DFT results

Within r2SCAN+rVV10, the reaction Hacac → C5H8O2* (in which its C bonds to the surface's N; Hacac = acetylacetone (enol)) on distorted cubic TaN(100), bare (1.54 nm² periodic slab model) (remark: a structure isn't fully relaxed; the ideal slab's distortion is peculiar to this cell) is found to have a final-state (FS) bond length of the new C–N bond of 1.48 angstrom.